Computed values

[RPA@r²SCAN] IrVGe in F-43m: ΔE_f = -0.47 eV atom⁻¹
[r²SCAN+SOC] InTiPt6 in P4/mmm: ΔE_f = -0.69 eV atom⁻¹
[r²SCAN+rVV10] CaGa2P2O7 in R32: ΔE_f = -2.21 eV atom⁻¹
[LDA] ReRb2CsO4 in I-4 (remark: doubtful: it includes the strain energy of another functional's geometry): ΔE_f = -1.86 eV atom⁻¹
[r²SCAN+D3(BJ)-ATM] ZnKSO4F in C2/c: ΔE_f = -1.99 eV atom⁻¹
[HSE06+D3(BJ)] Mg2SCl2 in P-3m1: ΔE_f = -1.96 eV atom⁻¹
[vdW-DF-cx] K2BaO2 in P-3m1: ΔE_f = -1.89 eV atom⁻¹
[optB88-vdW] ZnPd3Ag2 in P4/mmm: ΔE_f = -0.25 eV atom⁻¹